First-principles data

Formula, Space group, System, Method, Remark, Result
amorphous SiO2 with 4.1 OH per nm², -, "reaction O-[C4H12NSi]* + MoOF4 → O-MoOF3* + [C4H12NSi]F at a full inhibitor layer of bis(dimethylamino)dimethylsilane (bound by SiMe2(NMe2)2 + H* → SiC4H12N* + C2H7N; 2.1 per nm²), 1.45 nm² cell", r2SCAN+rVV10, not checked against measurements; one patch of a glass that a learned potential made; the slab has a lower form, "transition-state energy referenced to the reactants at infinite separation 0.90 eV; barrier height measured from the adsorbed state 2.00 eV; reaction energy with the products still adsorbed, referenced to the separated reactants -0.08 eV; reaction energy from the separated reactants to the separated products 0.01 eV"
amorphous In-Ga-Zn-O (In:Ga:Zn = 2:2:1), -, "Ga atom (bonded to 5 O; 2.70 Å from the defect) at interstitial H (charge -1; as a hydroxyl; nearest metals Ga at 2.3 Å, In at 2.6 Å, In at 2.7 Å, Ga at 2.7 Å and In at 2.9 Å)", r2SCAN, "such values missed their lab check; a learned potential made the glass; the structure isn't a minimum in HSE06; metals trap two of the electrons, and in HSE06 such forms are almost never as stable as charge +1", quadrupole interaction constant C_Q of the ⁷¹Ga nucleus 13.1 MHz; asymmetry parameter η of the electric field gradient tensor 0.56
HfSi2, Cmcm, "Si vacancy, the 4c Si site whose nearest neighbor is Si at 2.58 Å", r2SCAN + dilute-defect thermodynamics, not checked against measurements, "effective energy of formation of the defect at low temperature, stoichiometric crystal 1.31 eV"
3R-molybdenum(IV) sulfide, "R3m, rhombohedral", nickel at the molybdenum position, r2SCAN+rVV10, -, "unpaired electron count at charge +1 1; unpaired electron count at charge 0 2; m_loc(Ni), q = +1, PAW-sphere projection 0.08 μB; m_loc(Ni), q = 0, PAW-sphere projection 0.11 μB"